Simulation summary

Rh(hfac)(CO)2* → Rh(hfac)(CO)* + CO* on Rh(211) with 10.1 H atoms nm⁻² preadsorbed, 1.78 nm² cell, hfac: hexafluoroacetylacetonate / rev-vdW-DF2 (remark: this method missed its lab check on clean surfaces' barriers) / reaction barrier measured from the adsorbed reactant: 0.06 eV / transition-state level on the energy profile, with the gas-phase reactant as zero: -2.89 eV
*CH3CH(CH3)NCH2 → *CH3CH(CH3)NCH + *H on NiAl(100) (Al-terminated) / rev-vdW-DF2 / stretched C-H bond length in the TS geometry (bond breaking): 1.55 Å / transition-state imaginary-mode wavenumber with immobile slab atoms, sign dropped: 731 1/cm / net Bader charge of the adsorbate at the transition state: -1.60 e / zero-point energy correction to the forward activation energy: -0.15 eV
the aqueous cleavage of the Ge-O bond of Ge(OH)3-OSiH3 (a cluster model of SiGe's oxide) by HF2⁻, no further explicit waters, etchant at 1 mol/L, associative path / DLPNO-CCSD(T)/CBS//B3LYP-D4 plus ωB97M-V/SMD solvation (remark: this method missed its lab check; with so few waters the barrier may be far off) / largest free energy barrier at 25 °C measured from the reactants or any preceding minimum: 31.6 kJ mol⁻¹ / lg(k/s⁻¹) per bond from Eyring theory at 25 °C and c(etchant) = 1 mol/L: 7.3
polar orthorhombic HfO2 [Pca2_1, orthorhombic], complex formed by Hf-site Sc and Hf-site Ta, charge +1, spin 1/2, about C1 symmetry, nucleus: Hf with 7 O at 2.03 to 2.26 Å, 2.24 Å from the atom with the most spin / DD-PBE0 on HSE06 geometries (remark: the electron may be partly the host's own) / spin-up minus spin-down electron count in the atom's Voronoi cell: -0.009 electrons
amorphous indium gallium zinc oxide with an atomic ratio of In:Ga:Zn = 3:1:1, O atom (bonded to 3 In and 1 Zn; 3.27 Å from the defect) at interstitial H (charge -1; as a hydroxyl; nearest metals In at 2.6 Å, Zn at 2.8 Å, In at 2.8 Å, In at 2.9 Å and In at 3.0 Å) / HSE06 on r2SCAN geometries (remark: such values missed their lab check; a learned potential made the glass; it may ionize in a larger cell; metals trap two of the electrons, and in HSE06 such forms are almost never as stable as charge +1; includes a lasting rearrangement of the glass) / ¹⁷O NMR quadrupolar coupling parameter C_Q: -2.11 MHz
TaIr3 [Pm-3m, cubic], mode I cleavage on (111), Cu₃Au-type, interplanar spacing 2.25 Å at the cut, Ir and Ta exposed on both fracture surfaces / r²SCAN / dangling-bond density of the as-cut surface: 45.6 per nm² / longitudinal modulus along the plane normal: 720 GPa
amorphous Ga-Zn oxide (Ga:Zn = 2:1), Ga atom (bonded to 5 O at 1.85 to 2.03 Å), defect-free, quenched sample 3 / r²SCAN (remark: such values missed their lab check; a learned potential made the glass) / ⁷¹Ga quadrupole coupling C_Q (eQV_zz/h): -15.4 MHz / η (EFG): 0.41
OH⁻ attack on the Ge-Ge bond of Ge(OGeH3)2(GeH3)-GeH3 in aqueous solution (cluster model of native-oxide-covered germanium), 1 M etchant, 3 more waters treated explicitly, associative channel / ωB97M-V/SMD//B3LYP-D4 (remark: this method missed its lab check; ωB97M-V's barriers for Ge and SiGe are far above those from measured etch rates) / gas-phase ΔE_el part of the activation Gibbs energy at 25 °C: -70.6 kJ mol⁻¹ / ΔΔG‡_solv (continuum model, 25 °C): 80.2 kJ mol⁻¹ / zero-point component ΔE_ZPE of the Gibbs activation energy at 25 °C: 1.3 kJ mol⁻¹ / thermal enthalpy component of the free energy barrier at 25 °C: -3.2 kJ mol⁻¹ / -TΔS term in the Gibbs free energy barrier at 25 °C: 64.2 kJ mol⁻¹